Calculations on the CF2/GaN(10-10) adsorption system with a bare substrate (undissociated, 1.01 molecules/nm²) with r2SCAN+rVV10 (remark: a bond of the surface opens) yield a shortest bond length between an C atom of the adsorbate and an Ga atom of the surface of 1.98 Å, a shortest bond length between an C atom of the adsorbate and an N atom of the surface of 1.39 Å and a largest C-F bond length change upon adsorption of 0.067 Å.